monoclinic HfO2 (P21/c), Ti on Hf's site next to interstitial N, net spin 0 μB at charge +1 and 1 μB at charge 0, in a metastable form at charge +1
functional: DFT (r2SCAN)
remark: one charge is never the lowest (negative U); the host also self-traps holes; such barriers missed their lab check, and real ones can be far lower
classical capture barrier from the configuration-coordinate curves (hole capture at charge 0): 0.00 eV
Marcus capture barrier (hole capture at charge 0): 0.00 eV

MgZn₇Se₈ (#216), interstitial phosphorus atom (Pᵢ), alloy with an ordered atomic arrangement
functional: G₀W₀@r2SCAN + r2SCAN relaxation energies
remark: a lower state may be missing; the guest may have taken a host atom's site; a charge may not be stable; an unsure finite-size correction; the host's gap may be too narrow; not converged with the cell's size; not checked against measurements
transition level above valence band (+3/+1): 0.41 eV

the reaction Ni(acac)2* → Ni(acac)* + acac* on Ni/Si-terminated NiSi(111) precovered with 7.8 Ni per nm², 1.54 nm² cell, acac: acetylacetonate
functional: rev-vdW-DF2
remark: the surface itself rearranges; DFT didn't follow the whole path
Ni-O distance in the transition state (breaking bond): 5.08 Å
magnitude of the transition state's imaginary frequency (rigid slab): 36 cm-1
net Bader charge on the adsorbate in the transition state: -1.38 e
zero-point correction to the forward barrier: -0.08 eV

chlorine substituting for oxygen in amorphous gallium zinc oxide with Ga:Zn = 5:1, charge -1, as a chloride ion, with two electrons trapped near it, with Cl bonded to Ga at 2.36 Å, Ga at 2.45 Å
functional: DFT (r2SCAN)
remark: a learned potential made the glass; the ion has left its site, so it's more like an interstitial near a neutral vacancy
highest harmonic wavenumber of the defect's atoms, with the host held: 264 cm-1
Bader charge of that Cl: -0.65 e

HfCl₄ + In(CH₃)₃ → Hf(CH₃)Cl₃ + In(CH₃)₂Cl (gas-phase ligand exchange)
functional: transition-state theory with Eckart tunneling on PBE0-D3(BJ)//ωB97X-D3(BJ)
remark: not checked against measurements; overstated, as the saddle lies below the reactants
log10 of the rate constant in cm³ molecule⁻¹ s⁻¹ (100 °C, high-pressure limit): -13.1
log10 of the rate constant in cm³ molecule⁻¹ s⁻¹ (200 °C, high-pressure limit): -13.5
log10 of the rate constant in cm³ molecule⁻¹ s⁻¹ (300 °C, high-pressure limit): -13.7
log10 of the rate constant in cm³ molecule⁻¹ s⁻¹ (400 °C, high-pressure limit): -13.9

amorphous gallium zinc oxide with an atomic Ga:Zn ratio of 1:2, Zn atom (bonded to 4 O; to 5 O without the defect; 3.98 Å from the defect) at an O vacancy holding two H (charge 0; as two H on metals; the missing O was bonded to 1 Ga and 3 Zn; nearest metals Zn at 2.0 Å, Ga at 2.2 Å, Zn at 2.3 Å, Zn at 2.3 Å and Ga at 3.3 Å)
functional: DFT (r2SCAN)
remark: such values missed their lab check; a learned potential made the glass
quadrupole coupling C_Q of ⁶⁷Zn: 18.6 MHz
field-gradient asymmetry η: 0.50

a-InGaZnO (In:Ga:Zn = 4:1:1), Zn atom (bonded to 5 O; to 4 O without the defect; 3.96 Å from the defect) at an O vacancy (charge +2; the missing O was bonded to 3 In; nearest metals In at 2.3 Å, In at 2.5 Å, In at 2.8 Å, In at 3.0 Å and In at 3.1 Å)
functional: HSE06 on r2SCAN geometries
remark: such values missed their lab check; a learned potential made the glass
quadrupole coupling C_Q of ⁶⁷Zn: 17.5 MHz

2H-tungsten diselenide, phosphorus-rhenium pair (P_{Se}–Re_{W}), 2H polytype, at the measured lattice, charge 0, atom: Se with 1 Re at 2.51 Å, 2 W at 2.52 to 2.53 Å and 1 P at 3.22 Å, 2.5 Å from the defect
functional: r2SCAN ΔSCF
remark: such values missed their lab check, which had only other elements
core-level Se 3d binding-energy shift (relative to the perfect crystal): 0.17 eV
initial-state part of the Se 3d shift (relative to the perfect crystal): 0.21 eV
final-state (screening) part of the Se 3d shift (relative to the perfect crystal): -0.04 eV

bare InP(110) surface, Cl atom (in Cl3Si; bonded to Si; Cl-Si 2.03 Å; one of 4 alike) of the adsorbed product of the step Si2Cl6 → SiCl3* + SiCl3* (SiCl3 = trichlorosilyl), at a coverage of 0.68/nm²
functional: PBEsol ΔSCF on r2SCAN+rVV10 geometries
remark: its lab check passed, but had no case like this; the product may have lower forms
core-level Cl 2p3/2 binding energy (from the vacuum level of the adsorbate-free surface, calibrated to one measured line): 204.99 eV

RhCl adsorbed on Al/Rh-terminated RhAl(110) precovered with 4.9 I per nm², 1.01 nm² cell
functional: r2SCAN+rVV10//rev-vdW-DF2
remark: the same calculation in rev-vdW-DF2 missed its lab check on clean surfaces
formation energy (against Rh(s), HCl(g) and H2(g)): -0.52 eV
change in adsorption energy from the clean surface (positive if weaker): -0.27 eV

bixbyite In2O3 (Ia-3), Ga on In's site next to Mg on In's site, charge 0, spin 1/2, on the In site with 6 O at a mean 2.18 Å and the In site with 6 O at a mean 2.19 Å, about C1 symmetry, nucleus: Ga with 6 O at 2.00 to 2.15 Å, part of the defect, 2.15 Å from the atom with the most spin
functional: r2SCAN on HSE06 geometries
remark: a lower, rearranged state exists
quadrupole coupling eQVzz/h of ⁶⁹Ga: 13.2 MHz
net spin on the atom (in its Voronoi cell): -0.007 electrons

ferroelectric LiNbO3 (R3c), Bi on Li's site
functional: DD-RSH-CAM
remark: spin-orbit coupling matters here, and is left out
transition level above valence band (+4/+2): 2.73 eV
transition level below conduction band (+4/+2): 3.47 eV